Simulation summary

Within DFT (LDA), Mg₇ZnO₈ in Cmmm (under uniaxial strain of -2.25% in the [100] direction) is found to have a longest O bond length in the first coordination shell of 2.098 Å and a mean lateral strain ε_lat of 0.468 %. Within DFT (PBEsol), Na₄TeO₅ in P-1 (+1.2% equibiaxial strain in (001)) is found to have a longest O bond length in the first coordination shell of 2.088 Å and a perpendicular strain ε_⊥ along the (001) normal of -0.542 %. SnPbO₃ in Amm2 (-1.2% equibiaxial strain in (001)) was studied in DFT (LDA), where its longest O bond length in the first coordination shell equals 2.081 Å and its perpendicular strain ε_⊥ along the (001) normal equals 1.001 %. Within DFT (PBE), MgZn₇O₈ in Pm (under uniaxial strain of -1% in the [001] direction) is found to have a longest O bond length in the first coordination shell of 2.011 Å and a mean lateral strain ε_lat of 0.347 %. Within DFT (PBE), Pb₂ZrHfO₆ in Pmm2 is found to have a longest O bond length in the first coordination shell of 2.114 Å. kappa-Al₂O₃ (+2% equibiaxial strain in (001)) was studied in DFT (r2SCAN), where its longest O bond length in the first coordination shell equals 2.233 Å and its perpendicular strain ε_⊥ along the (001) normal equals -1.349 %. AlInGa₂Zn₂O₈ in Pm (under uniaxial strain of -0.5% in the [100] direction) was studied in DFT (PBEsol), where its longest O bond length in the first coordination shell equals 2.237 Å and its mean lateral strain ε_lat equals 0.185 %. Within DFT (PBEsol), Ag₂PbP₂O₇ in P-1 (under uniaxial strain of -1% in the [100] direction) is found to have a longest O bond length in the first coordination shell of 1.635 Å. GeSi₂O₆ in C222 (+3% equibiaxial strain in (001)) was studied in DFT (PBEsol) (remark: doubtful), where its longest O bond length in the first coordination shell equals 1.738 Å. Within DFT (r2SCAN), IrWO₅ in Amm2 (-0.8% equibiaxial strain in (001)) is found to have a longest O bond length in the first coordination shell of 2.090 Å and a perpendicular strain ε_⊥ along the (001) normal of 0.328 %. Within DFT (PBE), HfZr₂NbO₈ in Pmm2 (+2.4% equibiaxial strain in (001)) is found to have a longest O bond length in the first coordination shell of 2.100 Å and a perpendicular strain ε_⊥ along the (001) normal of -0.950 %. TaNbO5 in Pmn21 (-1.5% biaxial strain in the (001) plane) was studied in DFT (PBEsol), where its longest O bond length in the first coordination shell equals 2.248 Å and its perpendicular strain ε_⊥ along the (001) normal equals 1.283 %. Sr₂PtO₂S₂ in Imm2 (under uniaxial strain of +1% in the [001] direction) was studied in DFT (PBE), where its longest O bond length in the first coordination shell equals 2.101 Å and its mean lateral strain ε_lat equals -0.206 %. MgZnO₂ in Cm (-3% equibiaxial strain in (001)) was studied in DFT (PBEsol), where its longest O bond length in the first coordination shell equals 1.971 Å and its perpendicular strain ε_⊥ along the (001) normal equals 3.037 %. Within DFT (r2SCAN), TaNbO4 in P21/c (-0.5% biaxial strain in the (010) plane) is found to have a longest O bond length in the first coordination shell of 2.097 Å and a perpendicular strain ε_⊥ along the (010) normal of 0.605 %. Within DFT (PBEsol), beta-Li₂BeSiO₄ (under uniaxial strain of +2.25% in the [010] direction) is found to have a longest O bond length in the first coordination shell of 1.675 Å and a mean lateral strain ε_lat of -0.558 %. Within DFT (PBEsol), NbTi5O12 in C2/m (-2.4% biaxial strain in the (001) plane) is found to have a longest O bond length in the first coordination shell of 2.008 Å and a perpendicular strain ε_⊥ along the (001) normal of 1.758 %. columbite TiO₂ (-1.5% equibiaxial strain in (100)) was studied in DFT (PBE), where its longest O bond length in the first coordination shell equals 2.112 Å and its perpendicular strain ε_⊥ along the (100) normal equals 1.533 %. Zr₃Nb₂O₁₀ in C2/m (under uniaxial strain of -0.8% in the [100] direction) was studied in DFT (PBEsol), where its longest O bond length in the first coordination shell equals 2.553 Å and its mean lateral strain ε_lat equals 0.317 %. Ba₃Al₂TiO₈ in Cm (-0.5% equibiaxial strain in (001)) was studied in DFT (PBEsol), where its longest O bond length in the first coordination shell equals 2.078 Å and its perpendicular strain ε_⊥ along the (001) normal equals 0.564 %. Within DFT (r2SCAN), Ta₂O₅ in Cmmm (+0.5% equibiaxial strain in (100)) is found to have a longest O bond length in the first coordination shell of 2.218 Å and a perpendicular strain ε_⊥ along the (100) normal of -0.346 %. Within DFT (PBE), In₂O₃ in Pbca (-3% equibiaxial strain in (001)) is found to have a longest O bond length in the first coordination shell of 2.397 Å and a perpendicular strain ε_⊥ along the (001) normal of 3.585 %. Within PBE+D3(BJ), MgSnO₂ in Pm (5 GPa) is found to have a longest O bond length in the first coordination shell of 2.291 Å and a change in cell volume of -9.410 %. Within DFT (PBEsol), Pb2TiSnO6 in Pmm2 (+1.2% biaxial strain in the (001) plane) is found to have a longest O bond length in the first coordination shell of 2.097 Å and a perpendicular strain ε_⊥ along the (001) normal of -1.349 %.